First-principles data

the reaction C2H5* → CH3* + CH2* on Ir(211) by rev-vdW-DF2 → TS bond distance of the cleaving C–C bond 1.92 Å, transition-state imaginary-mode wavenumber with immobile slab atoms, sign dropped 559 1/cm, net adsorbate charge at the transition state from Bader analysis -0.13 e, zero-point energy correction to the forward activation energy -0.06 eV